* KNa2Cu3P2 [R-3m], Ag substituting for Cu, 1 in 12: vdW-DF-cx (remark: doubtful: it includes the strain energy of another functional's geometry) ΔE_sub 0.12 eV
* CaTiN2 [Pmmn], P substituting for N (6-fold site), 1 in 16: r²SCAN ΔE_sub 1.25 eV
* monoclinic Ge2La2Pd [C2/m, No. 12], nickel dopant on a palladium site (NiPd), substitution level 1/6: PET-OMat-S (machine-learned potential) ΔE_sub 0.77 eV
* orthorhombic GaSi2Ta5 [Fmmm, No. 69], cadmium dopant on a gallium site (CdGa), substitution level 1/4: r2SCAN+SOC (remark: doubtful: it includes the strain energy of another functional's geometry) ΔE_sub 2.22 eV
* stannite CdCu2Se4Sn, oxygen dopant on a selenium site (OSe), substitution level 1/16: HSE06 (remark: doubtful: it includes the strain energy of another functional's geometry) ΔE_sub -0.03 eV
* pyrochlore Ca2O7Sb2, bismuth dopant on an antimony site (BiSb), substitution level 1/8: PET-OMat-S (machine-learned potential) ΔE_sub 2.46 eV
* monoclinic As2In5P3 [C2/m, No. 12], selenium dopant on a phosphorus site (SeP) (site 2 of 2), substitution level 1/9: HSE06 ΔE_sub -1.42 eV
* tetragonal RuSiY [P4/nmm, No. 129], titanium dopant on a ruthenium site (TiRu), substitution level 1/8: optB86b-vdW (remark: doubtful: it includes the strain energy of another functional's geometry) ΔE_sub 1.03 eV
* monoclinic Ag4CdGe2S7 [Cc, No. 9], tellurium dopant on a sulfur site (TeS) (site 6 of 7), substitution level 1/14: r2SCAN+rVV10 ΔE_sub 0.71 eV
* Sc6In2O [Fm-3m], Pb substituting for In, 1 in 8: r²SCAN ΔE_sub 0.19 eV
* Pd2BiO4 [P-1], Sn substituting for Bi, 1 in 4: r²SCAN ΔE_sub 0.26 eV
* trigonal AlInN3Sc [P3m1, No. 156], mercury dopant on an indium site (HgIn) (site 1 of 2), substitution level 1/6: LDA (remark: doubtful: it includes the strain energy of another functional's geometry) ΔE_sub 3.27 eV
* orthorhombic Cu2NiO4 [Fddd, No. 70], cobalt dopant on a nickel site (CoNi), substitution level 1/4: HSE06 (remark: doubtful: it includes the strain energy of another functional's geometry) ΔE_sub -1.11 eV
* monoclinic Al2GaIn3Sb6 [P2, No. 3], germanium dopant on an indium site (GeIn) (site 1 of 2), substitution level 1/6: r2SCAN+D3(BJ)-ATM (remark: doubtful) ΔE_sub 1.22 eV
* rhombohedral BiHf2NaO6 [R3, No. 146], phosphorus dopant on an oxygen site (PO) (2-fold site), substitution level 1/18: PBEsol ΔE_sub 6.09 eV
* CoNiCuAl3 [P4mm], Au substituting for Ni, 1 in 4: PBEsol ΔE_sub 1.04 eV
* rhombohedral AlGa2In4P7 [R3m, No. 160], cadmium dopant on an indium site (CdIn) (site 3 of 4), substitution level 1/12: r2SCAN+rVV10 ΔE_sub 1.19 eV
* tetragonal Ca2Pd4Si3Sn [P-4m2, No. 115], gallium dopant on a silicon site (GaSi) (5-fold site), substitution level 1/12: PET-OMAD-S (machine-learned potential) ΔE_sub 0.28 eV
* Mo2RhCo [P4/mmm], Nb substituting for Mo, 1 in 16: r2SCAN+rVV10 ΔE_sub -0.44 eV
* tetragonal SbSc2Te [P4/mmm, No. 123], phosphorus dopant on a tellurium site (PTe), substitution level 1/8: LDA (remark: doubtful: it includes the strain energy of another functional's geometry) ΔE_sub -0.82 eV
* tetragonal PbSe2 [I4/mcm, No. 140], nitrogen dopant on a selenium site (NSe), substitution level 1/16: vdW-DF2 ΔE_sub 2.95 eV
* monoclinic BiLuO4 [C2/c, No. 15], nitrogen dopant on an oxygen site (NO) (3-fold site), substitution level 1/16: HSE06 ΔE_sub 4.85 eV
* A15 Nb3Ge [Pm-3n], Ta substituting for Nb, 1 in 24: PBEsol ΔE_sub 0.18 eV
* Ba4SeTe3 [Cmmm], Sb substituting for Se, 1 in 4: PET-OMat-S (machine-learned potential) ΔE_sub 2.59 eV